Rh5VTi6 (Cmmm), (010) facet, film thickness 6.4 Å by HSE06 (remark: doubtful) => N(E) within ~0.2 eV of E_F 0.627 states/eV per atom
CrW3V4 (P4/mmm) by r2SCAN+rVV10 => N(E) within ~0.2 eV of E_F 0.864 states/eV per atom
Fe2CoNi4 (I4/mmm), (110) surface, 8.7 Å film by BEEF-vdW => N(E) within ~0.2 eV of E_F 1.302 states/eV per atom, spin polarisation near the Fermi level -71.53 %, largest local magnetic moment (spin contribution) 2.967 Bohr magnetons
PdIr4Sc5 (P4/mmm), (110) facet, film thickness 6.7 Å by BEEF-vdW => N(E) within ~0.2 eV of E_F 0.600 states/eV per atom
AlMnV4 (P4/mmm), (110) facet, film thickness 4.2 Å by HSEsol => N(E) within ~0.2 eV of E_F 0.944 states/eV per atom
Ni2Co3Fe (C2/m) by PBEsol => N(E) within ~0.2 eV of E_F 1.055 states/eV per atom, spin polarisation near the Fermi level -68.86 %, isotropic shear modulus μ (Hill approximation) 97.14 GPa, Hill Young's modulus E_H 255.4 GPa, largest local magnetic moment (spin contribution) 2.576 Bohr magnetons, ν (Hill average) 0.315
CoIrSc2 (Fm-3m), (110) facet, film thickness 4.4 Å by BEEF-vdW (remark: doubtful: the cells may be in different spin or electronic states, so their differences needn't come from the stated change) => N(E) within ~0.2 eV of E_F 0.668 states/eV per atom
Y3C (R-3m), (11-20) facet, film thickness 8.9 Å by PBEsol => N(E) within ~0.2 eV of E_F 1.133 states/eV per atom
Al2CuAg3 (P4mm), (110) facet, film thickness 6.4 Å by HSEsol => N(E) within ~0.2 eV of E_F 0.271 states/eV per atom
Al3PdRh2Zr3 (P-62m), (10-10) facet, film thickness 6.2 Å by rev-vdW-DF2 => N(E) within ~0.2 eV of E_F 0.986 states/eV per atom
Sc6CN2 (C2/m), (100) facet, film thickness 6.9 Å by HSEsol => N(E) within ~0.2 eV of E_F 0.569 states/eV per atom
TaRuCoZn (F-43m), (110) surface, 16.9 Å film by LDA => N(E) within ~0.2 eV of E_F 0.459 states/eV per atom